Calculated properties

When monoclinic Fr<sub>2</sub>CsK<sub>3</sub>Br<sub>6</sub> (C2/m) is calculated with r2SCAN meta-GGA, the mean distance from Fr to its 6 nearest neighbours is 3.674 Å and the mean distance from Cs to its 6 nearest neighbours is 3.636 Å.